At the r²SCAN level, tetragonal C₄CsCu₂K (P4/mmm, #123) shows an E_f of 0.20 eV/atom.
At the HSE level, tetragonal Al₆Pd (P4/mmm, #123) shows an E_f of -0.25 eV/atom.
At the r²SCAN level, Ni6CoSi7 (P4/mmm) (-0.5% biaxial strain in the (100) plane) shows a lattice constant c of 19.67 Å, a density ρ of 6.651 g cm⁻³, an average nearest-neighbour interatomic distance of 2.401 Å, a d_min(Ni–first shell) of 2.393 Å, a maximum first-shell bond length around nickel of 2.438 Å and a perpendicular strain ε_⊥ along the (100) normal of 0.829 %.
At the EAM (force field) level, tetragonal PtW₈ (I4/mmm, #139) (P = 4 GPa) shows an atomic volume of 15.8 A^3/atom.
At the GGA-PBEsol level, SrCaPd2CuGe3 (P1) (+1% uniaxial strain along [001]) shows a DOS within ~0.4 eV of E_F of 0.567 states/eV per atom, an energy relative to the unstrained structure of 0.290 meV/atom and a uniaxial stress σ (positive in tension) of 0.534 GPa.
At the DFT-LDA level, tetragonal Cs₂F₅NaNbO (I4mm, #107) (+1% strain along the [110] axis, no transverse cell relaxation) shows a DOS within ~0.2 eV of E_F of 0.543 states/eV per atom.
At the r²SCAN level, LiNbO3-type ZnPbO3 (R3c) shows a calculated electronic band gap of 0.23 eV.
According to r²SCAN, tetragonal Co₄PdSc₅ (P4/mmm, #123) (-3% (001) biaxial strain) (remark: doubtful) has an energy relative to the unstrained structure of 21.16 meV/atom.
At the rMS-RPBEl level, tetragonal AuRuTa₄ (P4/mmm, #123) shows an E_f of -0.10 eV/atom.
According to SCAN, tetragonal FH₄InNa₂O₄ (P4/nmm, #129) (remark: doubtful: it includes the strain energy of another functional's geometry) has an E_f of -1.58 eV/atom.
At the rev-vdW-DF2 level, TeAsBr (C2/m) shows a bulk modulus of 25 GPa.
According to r²SCAN, tetragonal C₄CoKO₄ (I4̄, #82) has a calculated electronic band gap of 4.02 eV.